First-principles data

| compound | symmetry | system | functional | result |
|---|---|---|---|---|
| Mg2Pd2Ga | #71 | - | DFT (LDA) | theoretical E_g 0.00 eV |
| HgPb3S4 | #215 | - | MS1 | enthalpy of formation -0.22 eV/atom |
| ordered Ba0.5Sr0.5Cu2O3 | #12 | - | hybrid DFT (HSE06) | Debye temperature derived from elastic moduli 392.8 K |
| Ba2CuAgCd2S5 | #8 | +2.25% biaxial strain parallel to (001) | hybrid DFT (HSE06) | theoretical E_g 1.92 eV |